When BeBrCl (space group Ima2, #46) (-2% uniaxial strain along [001]) is calculated with r²SCAN+D3(BJ), the mean atomic volume is 24.1 Å³/atom.
We ran WC on In2GaSbAs2 (space group Imm2, #44) (remark: without LO-TO splitting) and found that its highest-frequency Γ mode without LO–TO splitting is 249 cm-1.
We ran DFT-LDA on HfVSe4 (space group P2/m, #10) and found that its near-Fermi-level density of states (DOS, window half-width ≈ 0.2 eV) is 0.555 states/eV per atom, its spin polarization around the Fermi energy is 54.71 % and its maximum atom-resolved spin moment is 0.994 μB.
We ran DFT-LDA on CrNi4 (space group I4/m) (on the lattice of NbNi4) and found that its near-Fermi-level density of states (DOS, window half-width ≈ 0.2 eV) is 1.404 states/eV per atom and its maximum atom-resolved spin moment is 0.000 μB.
When GaAlO3 (space group R3m, #160) (+0.8% biaxial strain in the (11-20) plane) is calculated with GGA-PBEsol, the relative change in the (11-20) interplanar spacing is -0.672 %.
We ran PET-OMat-S (machine-learned potential) on TaNbP2 (space group P-6m2, #187) and found that its Hill-averaged shear modulus G_H is 120.1 GPa, its Hill Young's modulus E_H is 297.8 GPa, its C11 is 275.8 GPa, its C12 is 120.8 GPa, its C13 is 130.6 GPa and its C33 is 436.9 GPa.
When ThRh2Si2 (space group I4/mmm, #139) is calculated with r²SCAN+rVV10, the near-Fermi-level density of states (DOS, window half-width ≈ 0.2 eV) is 0.486 states/eV per atom.
We ran GGA-PBE on rocksalt ScP and found that its bulk elastic modulus is 98 GPa.
We ran GGA-PBEsol on Pb5C2Ge3 (space group I-4m2, #119) and found that its mean atomic volume is 25.8 Å³/atom.
We ran GGA-PBE on CSi3 (space group R3m, #160) (+2.4% biaxial strain in the (0001) plane) and found that its near-Fermi-level density of states (DOS, window half-width ≈ 0.2 eV) is 0.159 states/eV per atom, its mean carrier speed at the Fermi energy is 5.240 10⁵ m/s and its average in-plane normal stress (+ tensile, − compressive) is 3.807 GPa.
We ran GGA-PBE on L12 Ni3Fe and found that its a is 3.541 Å, its mass density is 8.671 g cm⁻³ and its avg. NN distance r_NN is 2.504 Å. As measured, it has a = 3.555 Å (L1_2).
When Na2SnMoO6 (space group R-3, #148) is calculated with GGA-PBEsol, the formation energy is -1.90 eV per atom.
When PbMg5S3Se3 (space group Cm) (at 8 GPa) is calculated with GGA-PBEsol, the directional harmonic mean hole mass ⟨1/m_h*⟩⁻¹ is 0.732 mₑ.
When Si3GeSn2 (space group Imm2, #44) is calculated with MS2, the directional harmonic mean hole mass ⟨1/m_h*⟩⁻¹ is 0.153 mₑ.
When AuNiPdSn (space group P3m1, #156) is calculated with revPBE, the mean carrier speed at the Fermi energy is 3.693 10⁵ m/s.
We ran GGA-PBEsol on Hf3Zr3C4 (space group P3m1, #156) and found that its formation energy is -0.79 eV per atom.